YAl3O6 (Pc) was studied in DFT-r2SCAN, where its theoretical density equals 4.68 g/cm³ and its crystal binding energy relative to isolated atoms equals 6.50 eV atom⁻¹.
YMnGeO5 (C2/c) was studied in DFT-r2SCAN, where its theoretical density equals 5.15 g/cm³, its energy relative to the most stable decomposition products equals 40 meV/atom and its crystal binding energy relative to isolated atoms equals 5.76 eV atom⁻¹.
Within DFT-r2SCAN, Cu6Sn (P63/m) is found to have a theoretical density of 9.20 g/cm³, an energy relative to the most stable decomposition products of 46 meV/atom, a crystal binding energy relative to isolated atoms of 3.76 eV atom⁻¹ and a D(E_F) of 0.28 per eV per atom.
Within r2SCAN+U+rVV10, GeW2O7 (P21/c) is found to have a theoretical density of 8.52 g/cm³.
Within r2SCAN+rVV10, La2PdS5 (P21) is found to have a theoretical density of 5.22 g/cm³ and a crystal binding energy relative to isolated atoms of 5.23 eV atom⁻¹.
Ga3TiS6 (P-31m) was studied in r2SCAN+rVV10, where its theoretical density equals 3.59 g/cm³, its energy relative to the most stable decomposition products equals 30 meV/atom and its crystal binding energy relative to isolated atoms equals 4.25 eV atom⁻¹.
Within DFT-r2SCAN, CaAl2TaS6 (P21) is found to have a theoretical density of 3.45 g/cm³, an energy relative to the most stable decomposition products of 37 meV/atom and a crystal binding energy relative to isolated atoms of 4.96 eV atom⁻¹.
LaAg3Sb2 (Pmma) was studied in r2SCAN+rVV10, where its theoretical density equals 8.39 g/cm³, its energy relative to the most stable decomposition products equals 33 meV/atom, its crystal binding energy relative to isolated atoms equals 3.76 eV atom⁻¹ and its D(E_F) equals 0.28 per eV per atom.
CaAlGe3 (P-3m1) was studied in DFT-r2SCAN, where its theoretical density equals 4.21 g/cm³, its energy relative to the most stable decomposition products equals 13 meV/atom, its crystal binding energy relative to isolated atoms equals 3.86 eV atom⁻¹ and its D(E_F) equals 0.05 per eV per atom.
Within DFT-r2SCAN, Nb16Ni8C3 (R-3m) is found to have a theoretical density of 8.45 g/cm³, an energy relative to the most stable decomposition products of 38 meV/atom, a crystal binding energy relative to isolated atoms of 6.35 eV atom⁻¹ and a D(E_F) of 1.03 per eV per atom.
Within DFT-r2SCAN, Cu2RuO6 (P1) is found to have a theoretical density of 5.14 g/cm³, an energy relative to the most stable decomposition products of 64 meV/atom, a crystal binding energy relative to isolated atoms of 4.16 eV atom⁻¹ and a D(E_F) of 0.26 per eV per atom.
Bi2O3 (Cm) was studied in DFT-r2SCAN, where its theoretical density equals 9.78 g/cm³, its energy relative to the most stable decomposition products equals 48 meV/atom and its crystal binding energy relative to isolated atoms equals 3.85 eV atom⁻¹. Measurements on Bi2O3 (P21/c) find a cohesive energy of 3.5977 eV per atom (298 K, enthalpy of atomisation at 298.15 K). Measurements on Bi2O3 (bismite, P21/c) find a density of 9.37 g/cm³.
Within r2SCAN+U+rVV10, Fe2O2(OH)2·H2O (P21) is found to have a theoretical density of 3.75 g/cm³ and an energy relative to the most stable decomposition products of 22 meV/atom.
Cu3AsP (P-3m1) was studied in r2SCAN+rVV10, where its theoretical density equals 6.64 g/cm³.
Within r2SCAN+rVV10, GaSnO2 (P63/mmc) is found to have a theoretical density of 7.16 g/cm³, an energy relative to the most stable decomposition products of 309 meV/atom, a crystal binding energy relative to isolated atoms of 4.45 eV atom⁻¹ and a D(E_F) of 0.10 per eV per atom.
Within r2SCAN+rVV10, Mo3S7 (Cmcm) is found to have a theoretical density of 4.26 g/cm³, an energy relative to the most stable decomposition products of 273 meV/atom, a crystal binding energy relative to isolated atoms of 4.57 eV atom⁻¹ and a D(E_F) of 0.05 per eV per atom.
Y2NiSiO6 (P21/c) was studied in r2SCAN+U, where its theoretical density equals 5.78 g/cm³ and its energy relative to the most stable decomposition products equals 75 meV/atom.
Within DFT-r2SCAN, Cu8Si25 (R-3m) (no spin) is found to have a theoretical density of 3.45 g/cm³, a crystal binding energy relative to isolated atoms of 4.41 eV atom⁻¹ and a D(E_F) of 0.098 per eV per atom.
Within r2SCAN+rVV10, Si3As2Se3 (P-1) is found to have a theoretical density of 3.90 g/cm³, an energy relative to the most stable decomposition products of 42 meV/atom and a crystal binding energy relative to isolated atoms of 3.88 eV atom⁻¹.
LiHgPb2 (P4/mmm) was studied in DFT-r2SCAN, where its theoretical density equals 10.40 g/cm³, its crystal binding energy relative to isolated atoms equals 2.09 eV atom⁻¹ and its D(E_F) equals 0.349 per eV per atom.
Within HSE06+D3, ErH2(BH4) (P-1) is found to have a theoretical density of 4.86 g/cm³.
GeTa2O7 (P21/c) was studied in r2SCAN+rVV10, where its theoretical density equals 8.23 g/cm³, its energy relative to the most stable decomposition products equals 91 meV/atom and its crystal binding energy relative to isolated atoms equals 6.74 eV atom⁻¹.
Within DFT-r2SCAN, YOsO4 (P21/c) is found to have a theoretical density of 7.82 g/cm³, an energy relative to the most stable decomposition products of -26 meV/atom and a crystal binding energy relative to isolated atoms of 6.27 eV atom⁻¹.
Within r2SCAN+rVV10, HfRu2Te6 (Pc) is found to have a theoretical density of 8.36 g/cm³, a crystal binding energy relative to isolated atoms of 4.46 eV atom⁻¹ and a D(E_F) of 0.051 per eV per atom.